Within r²SCAN+rVV10, the (100) surface of Si0.5Ge0.5, reconstructed p(2×2) with buckled dimers and initially bare, after adsorbing 13.1 Br per square nanometre (1.23 nm² supercell) (remark: a rebuilt layer, which a real surface needn't reach; from a provisional projection; one random arrangement of the alloy) is found to have a mean ICOHP of the intact back bonds to Ge, Si before the modification (surface Ge bonded to 1 Br of the added atoms) of -4.65 eV and a mean ICOHP of the intact back bonds to Ge, Si after the modification (surface Ge bonded to 1 Br of the added atoms) of -4.71 eV.